Simulation summary

We ran optB88-vdW on ordered Sc0.25In0.375Ga0.375N (space group No. 8) and found that its calculated largest gap near E_F is 1.224 eV and its calculated E_LUMO − E_HOMO is 1.224 eV. When Hf4NiAl (space group No. 124) is calculated with r2SCAN+rVV10 (remark: doubtful: it includes the strain energy of another functional's geometry), the heat of formation is -0.30 eV per atom. We ran HSE06 on a (100)-oriented Ba2MnB2O6 surface (space group No. 12) (12.5 Å slab) (remark: not the ground state) and found that its ⟨d_NN⟩ is 1.697 Å, its height difference between the highest and lowest nuclei in the film is 12.19 Å and its shortest interatomic distance is 1.344 Å. When CaPt2B2C (space group No. 139) is calculated with PBEsol, the D(E) averaged from about 0.4 eV below to about 0.4 eV above E_F is 0.167 states/eV per atom. We ran LDA on ordered InGa0.5Al0.5NP (space group No. 1) and found that its D(E) averaged from about 0.4 eV below to about 0.4 eV above E_F is 0.060 states/eV per atom. When substitutional ruthenium on the copper site (RuCu) in spinel GeCu2O4 (space group No. 141) (1 out of 8) is calculated with HSE06 (remark: doubtful), the calculated largest gap near E_F is 0.979 eV. When a neutral Ga vacancy (site 1 of 3) in Y4CoGa3 (space group Pmm2) (32-atom cell, from the pure elements) is calculated with HSE06 (remark: doubtful: it includes the strain energy of another functional's geometry), the formation energy E_f is 1.86 eV. When substitutional calcium on the scandium site (CaSc) (next to 6 Cl) in Sc7NiCl12 (space group No. 148) (1 out of 14) is calculated with r2SCAN, the substitution energy is -1.56 eV. When a (001)-oriented MnAsSe surface (space group No. 14) (8.0 Å slab) is calculated with HSE06, the D(E) averaged from about 0.2 eV below to about 0.2 eV above E_F is 0.308 states/eV per atom, the electron spin polarization in an energy window around E_F is -11.57 % and the maximum local spin moment is 3.739 μB. When substitutional niobium on the zirconium site (NbZr) in Zr2GaSb3 (space group No. 115) (1 out of 8) is calculated with HSE06, the D(E) averaged from about 0.4 eV below to about 0.4 eV above E_F is 0.289 states/eV per atom. We ran LDA on Zn2STe (space group R3m) and found that its calculated largest gap near E_F is 0.344 eV and its calculated E_LUMO − E_HOMO is 0.344 eV. Measurements on ZnS0.5Te0.5 (alloy) find a band gap of 2.36 eV. When TaNiTe2 (space group Pmna) is calculated with r2SCAN+rVV10, the D(E) averaged from about 0.4 eV below to about 0.4 eV above E_F is 0.435 states/eV per atom. We ran PBEsol on the (110) surface of Mg4ZnGa (space group P4/mmm) (4.6 Å film) and found that its E_surf is 0.78 J/m^2. When a neutral cobalt vacancy (VCo) in CaCoMnGe2 (space group No. 119) (25-atom supercell) is calculated with PBEsol+DMFT, the largest screened d-shell local moment in the paramagnetic phase is 2.792 μB and the largest instantaneous d-shell magnetic moment is 3.135 μB. We ran MS-B86bl on a neutral palladium vacancy (VPd) (site 1 of 3) in PdNi2Se2 (space group No. 12) (40-atom supercell) and found that its D(E) averaged from about 0.4 eV below to about 0.4 eV above E_F is 0.746 states/eV per atom. We ran HSE06 on a (110)-oriented Zr2CoGa surface (space group No. 11) (9.1 Å slab) and found that its calculated E_gap is 0.00 eV. When Hf2CrIn (space group No. 123) is calculated with r2SCAN, the D(E) averaged from about 0.2 eV below to about 0.2 eV above E_F is 0.616 states/eV per atom and the ⟨v_F⟩ is 3.373 10⁵ m/s. When La3IrPd2Sn3 (space group No. 189) is calculated with r2SCAN, the a-axis length is 7.668 Å, the length of lattice vector c is 4.194 Å, the theoretical density is 9.158 g/cm3, the ⟨d_NN⟩ is 2.948 Å and the shortest interatomic distance is 2.811 Å. When a (001)-oriented TaRh surface (space group No. 10) (11.3 Å slab) is calculated with PET-MAD-S 1.6 (machine-learned potential), the E_surf is 2.29 J/m^2. We ran PBEsol on Na4MgSi2Se6 (space group No. 5) and found that its atomic volume is 23.3 Å³ per atom. When the (11-20) surface of W4C3 (space group R-3m) (6.0 Å film) is calculated with HSE06 (remark: doubtful: it includes the strain energy of another functional's geometry), the E_surf is 2.57 J/m^2. We ran vdW-DF2 on a neutral platinum-on-cobalt antisite defect (PtCo) in NbCo4Pt (space group No. 216) (24-atom cell, μ_i = μ_i(pure element)) (remark: doubtful: it includes the strain energy of another functional's geometry) and found that its formation energy E_f is 0.77 eV. When a neutral Si-on-Ge antisite (next to 2 Ge and 2 Sn) in SnGe2Si4 (space group Imm2) (28-atom cell, from the pure elements) is calculated with PBEsol, the formation energy E_f is 0.08 eV. We ran PBEsol on ordered In0.8Al0.2As0.1P0.1Sb0.8 (space group No. 21) and found that its ΔH_mix relative to In4AlPSb4 (I-4m2) and In4AlAsSb4 (I-4m2) is -0.401 meV/atom.